Within HSE06@PBE, trigonal AlGaAs$_2$ (P3m1) is found to have a calculated min. direct gap of 1.464 eV.
Within DFT-PBE, half-Heusler ScNiBi (F-43m) is found to have a calculated min. direct gap of 0.857 eV.
Within MS2, pre-perovskite PbTiO$_3$ is found to have a calculated min. direct gap of 2.592 eV.
Within HSE06@PBE, KAgCl2 (P-3m1) is found to have a calculated min. direct gap of 4.244 eV.
orthorhombic Al$_3$PAs$_2$ (Cmc2$_1$) was studied in mBJ, where its calculated min. direct gap equals 2.688 eV.
Within HSE06@PBE, orthorhombic InAlSbAs (Pmm2) is found to have a calculated min. direct gap of 0.776 eV.
Within PBE0, portlandite CaH$_2$O$_2$ (+1.5% biaxial strain in the (0001) plane, other dimensions held) is found to have a calculated min. direct gap of 6.602 eV.
monoclinic Sn$_2$PtS$_3$Se$_3$ (Cm) was studied in HSE06@PBE, where its calculated min. direct gap equals 1.809 eV.
rhombohedral CaSnF$_6$ (R$\bar{3}$) was studied in DFT-PBEsol, where its calculated min. direct gap equals 5.713 eV.
Within PBE0@PBE, Ba2MgGe2O7 (P-421m) is found to have a calculated min. direct gap of 6.396 eV.
A 2D slab of Sn$_3$ZnO$_4$ was studied in HSE06@PBE, where its calculated min. direct gap equals 3.540 eV.
tetragonal Mg$_5$Cd$_2$O$_7$ (I4/mmm) was studied in DFT-PBE, where its calculated min. direct gap equals 2.348 eV.
tetragonal HfZr$_3$O$_8$ (P$\bar{4}$m2) (-3% uniaxial strain along [110], other dimensions held) was studied in GW (G0W0 from PBE), where its calculated min. direct gap equals 5.710 eV.
rhombohedral NaCu$_3$O$_2$ (R$\bar{3}$m) (at 5 GPa) was studied in GW (G0W0 from PBE), where its calculated min. direct gap equals 2.561 eV.
Within RPBE, CsICl2 (R-3m) (remark: doubtful: it relaxed to a cell whose proportions differ from the given one's by over 8%) is found to have a calculated min. direct gap of 2.584 eV.
monoclinic Sc$_4$InAlN$_6$ (C2/m) (-1% uniaxial strain along [001]) was studied in PBE0, where its calculated min. direct gap equals 2.786 eV.
Within HSE06@PBE, cubic Cs$_4$SeS$_4$ (P$\bar{4}$3m) is found to have a calculated min. direct gap of 2.061 eV.
monoclinic Na$_2$CaSnO$_4$ (C2/m) was studied in HSE06@PBE, where its calculated min. direct gap equals 3.776 eV.
Within DFT-PBE, monoclinic Al$_4$B$_3$P$_7$ (Cm) is found to have a calculated min. direct gap of 0.904 eV.
Zn2HfSnO6 (R3) (+1% biaxial strain in the (0001) plane) was studied in HSE06@PBE, where its calculated min. direct gap equals 4.466 eV.
Within HSE06@PBE, SrPbHf2O6 (Amm2) (-2.4% uniaxial strain along [010]) is found to have a calculated min. direct gap of 4.651 eV.
Within LAK, orthorhombic KScHf$_2$O$_6$ (Amm2) is found to have a calculated min. direct gap of 4.234 eV.
Within HSE06+D3(BJ)-ATM, rhombohedral CdZnSeTe (R3m) is found to have a calculated min. direct gap of 1.539 eV.
monoclinic GeSi$_3$O$_8$ (C2) (-1.5% biaxial strain in the (001) plane) was studied in HSE06@PBE, where its calculated min. direct gap equals 6.619 eV.